| Crystal | Symmetry | Case | Method | Result | expt. |
|---|---|---|---|---|---|
| BaSrZrRuO6 | Pmmm | - | GGA-PBEsol | spin polarization near the Fermi level -9.51 % | - |
| aluminum phosphate | P2<sub>1</sub> | - | PBE+D3(BJ) | heat of formation -2.57 eV/atom | AlPO4 (berlinite, P3121): formation enthalpy = -1733.9 kJ/mol (single crystal, 298 K) |
| Hf<sub>2</sub>Ni<sub>3</sub>Si<sub>4</sub>(110) surface | Cmce | d<sub>slab</sub> = 7.2 Å | r²SCAN | DOS within ~0.2 eV of E<sub>F</sub> 0.453 states/eV per atom | - |
| diamond cubic silicon(001) surface | - | H-capped slab of thickness 16.3 Å | GGA-PBEsol | slab thickness between the outermost non-H nuclei 14.89 angstrom; closest contact distance among atoms other than hydrogen 2.341 angstrom | - |